Simulation summary

- FeBiO4 (Cmmm), neutral O vacancy (4-fold site), 24-atom cell: r2SCAN meta-GGA mean density of states in a window of roughly ±0.4 eV centred on EF 0.098 states/eV per atom, spin polarisation of the electronic states near the Fermi level 5.45 %, largest local magnetic moment (spin contribution) 4.025 Bohr magnetons
- Zr3Pt5 intermetallic (P4/mmm, #123), tantalum-on-zirconium substitution (14-fold site), 1 of 12 replaced: HISS mean density of states in a window of roughly ±0.4 eV centred on EF 0.329 states/eV per atom
- Ti2RhPtCu2Al2 (P-4m2, #115), silver-on-platinum substitution, 1 of 4 replaced: r2SCAN meta-GGA mean density of states in a window of roughly ±0.4 eV centred on EF 0.500 states/eV per atom
- Sc4Sb3Te (Cmmm): DFT (PBEsol) mean density of states in a window of roughly ±0.4 eV centred on EF 0.355 states/eV per atom
- Mn2Fe2Pd3Ni intermetallic (F222, #22): r2SCAN meta-GGA mean density of states in a window of roughly ±0.4 eV centred on EF 0.655 states/eV per atom, spin polarisation of the electronic states near the Fermi level -61.19 %, largest local magnetic moment (spin contribution) 4.047 Bohr magnetons
- Sc4AuZn3 intermetallic (P4/mmm, #123), lithium-on-zinc substitution (site 3 of 3), 1 of 12 replaced: r²SCAN-L mean density of states in a window of roughly ±0.4 eV centred on EF 0.785 states/eV per atom
- Au2GaTe3 (gold gallium telluride) (Cc, #9): DFT (PBEsol) mean density of states in a window of roughly ±0.4 eV centred on EF 0.377 states/eV per atom, G_Hill 15.26 GPa, Young's modulus E in the Hill approximation 42.13 GPa, Poisson's ratio (Voigt–Reuss–Hill average) 0.380, polycrystalline longitudinal sound velocity 3.147 km/s, shear sound speed (polycrystalline) 1.383 km/s
- ScZr3Zn8 intermetallic (P3m1, #156), magnesium-on-zirconium substitution (next to 12 Zn and 4 Zr), 1 of 9 replaced: DFT (PBEsol) mean density of states in a window of roughly ±0.4 eV centred on EF 0.843 states/eV per atom
- Sc2HfZr4Ti (P4/mmm): r²SCAN+D3(BJ) mean density of states in a window of roughly ±0.4 eV centred on EF 1.407 states/eV per atom
- Pt2B (P63/mmc), Br substituting for B, 1 in 8: optB86b-vdW mean density of states in a window of roughly ±0.4 eV centred on EF 0.453 states/eV per atom
- MgFePd6 intermetallic (P4/mmm, #123), cadmium-on-magnesium substitution, 1 of 4 replaced: r2SCAN meta-GGA mean density of states in a window of roughly ±0.4 eV centred on EF 0.740 states/eV per atom, spin polarisation of the electronic states near the Fermi level -22.02 %, total magnetization of the cell 18.66 Bohr magnetons, largest local magnetic moment (spin contribution) 3.547 Bohr magnetons
- Zr2WCr2Mo intermetallic (C2/m, #12): r2SCAN meta-GGA mean density of states in a window of roughly ±0.4 eV centred on EF 0.660 states/eV per atom, enthalpy of mixing ΔH_mix from the R-3m end members Zr2WMo3 and Zr2WCr3 10.12 meV/atom